Calculated properties

Q: What does r2SCAN+rVV10 give for Mo6SnPb (Pm-3)?
A: The calculated band gap E_g is 0.00 eV.

Task: estimate the PBEsol result for Sn2BiSbTe5 (P1).
Answer: formation enthalpy -0.18 eV atom⁻¹

Task: estimate the HSE06 result for cubic TiCo (Pm-3m, no. 221) (-3.6% uniaxial deformation along [111], cell otherwise fixed).
Answer: calculated band gap E_g 0.00 eV
Experiment gives unstrained TiCo (Pm-3m) a band gap of 0 eV (a metal, no gap).

Q: What does r2SCAN+rVV10 give for trigonal SnIn4Se7 (P-3m1, no. 164)?
A: The formation enthalpy is -0.62 eV atom⁻¹.

Q: What does SevenNet-0 (machine-learned potential) give for CdGd3O (R-3m)?
A: The bulk elastic modulus is 66 GPa.

Q: What does HSE06+D3(BJ) give for monoclinic C10H4N2S2 (P21/c, no. 14) (+3% biaxial strain in (010), no Poisson relaxation)?
A: The m_e* is 2.68 m_e.

Q: What does PBEsol give for Pd3Si4 (R-3m)?
A: The density of electronic states g(E) within roughly 0.2 eV on either side of the Fermi level is 0.324 states/eV per atom.

Task: estimate the HSE06 result for monoclinic ZnInGeN3 (Cc, no. 9).
Answer: calculated band gap E_g 2.23 eV

Q: What does PBEsol give for chalcopyrite copper aluminum disulfide?
A: The VRH shear modulus G is 35.42 GPa, the VRH Young's modulus is 93.99 GPa, the elastic stiffness constant C11 is 118.8 GPa, the elastic stiffness constant C12 is 73.84 GPa and the elastic stiffness constant C13 is 76.77 GPa.

Task: estimate the LDA result for tetragonal FePt4PdAs (P4/mmm, no. 123).
Answer: density of electronic states g(E) within roughly 0.4 eV on either side of the Fermi level 0.582 states/eV per atom and maximum spin magnetic moment on a single atom 3.361 Bohr magnetons

Q: What does PBEsol+DMFT give for WC-type ruthenium monoboride (uniaxial strain ε = -1.6% along [11-20])?
A: The largest local d moment surviving at long times in the paramagnet is 0.083 Bohr magnetons, the largest equal-time local magnetic moment of any d shell is 1.507 Bohr magnetons and the quasiparticle mass enhancement is 1.133.

Q: What does r2SCAN give for hexagonal K4Na2SbBi (P-6m2, no. 187) (uniaxial strain ε = -1.2% along [1-100])?
A: The calculated band gap E_g is 0.56 eV.

Q: What does PBEsol give for tetragonal Ba3LiMg4 (P4/mmm, no. 123)?
A: The density of electronic states g(E) within roughly 0.2 eV on either side of the Fermi level is 0.888 states/eV per atom.

Task: estimate the PET-OMat-S (machine-learned potential) result for trigonal HgSnZnSe3 (P3m1, no. 156).
Answer: formation enthalpy -0.29 eV atom⁻¹

Task: estimate the HSE06 result for orthorhombic Sn5C4O (Immm, no. 71) (-3% (001) biaxial strain).
Answer: density of electronic states g(E) within roughly 0.2 eV on either side of the Fermi level 0.115 states/eV per atom, strain-induced change in total energy 26.92 meV atom⁻¹ and mean in-plane stress (negative in compression) -10.81 GPa

Task: estimate the r2SCAN result for NaLaIn2I6 (R3) (-1.5% uniaxial strain along [0001]).
Answer: directionally averaged hole effective mass (harmonic mean) 1.452 m_e, strain-induced change in total energy 0.276 meV atom⁻¹ and longitudinal stress in uniaxial tension (+) or compression (−) -0.124 GPa

Task: estimate the PET-MAD-S 1.6 (machine-learned potential) result for tetragonal BaLaPt (P4/nmm, no. 129).
Answer: volume 34.0 Å³/atom

Q: What does PET-OMat-S (machine-learned potential) give for tetragonal Fe5Ga (P4/mmm, no. 123) (remark: without LO-TO splitting)?
A: The highest Γ-point phonon frequency is 277 cm-1.

Task: estimate the HSE06 result for tetragonal Sc6AlGaO (P4/nmm, no. 129).
Answer: density of electronic states g(E) within roughly 0.4 eV on either side of the Fermi level 0.810 states/eV per atom

Q: What does PBEsol give for tetragonal MnFeSi4 (P4/mmm, no. 123)?
A: The magnetic moment is 0.05 μ_B/atom.

Task: estimate the MACE-MPA-0 (machine-learned potential) result for monoclinic ScGa3Al3N7 (Cm, no. 8).
Answer: volume 11.6 Å³/atom

Q: What does LDA give for tetragonal YTiZr6Cu4 (I4mm, no. 107) (remark: doubtful: it includes the strain energy of another functional's geometry)?
A: The formation enthalpy is -0.06 eV atom⁻¹.

Q: What does SevenNet-l3i5 (machine-learned potential) give for rhombohedral Co5PdMn2 (R3m, no. 160)?
A: The formation enthalpy is 0.03 eV atom⁻¹.

Q: What does HSE06 give for trigonal SrCaAu2Si2 (P-3m1, no. 164)?
A: The density of electronic states g(E) within roughly 0.2 eV on either side of the Fermi level is 0.499 states/eV per atom.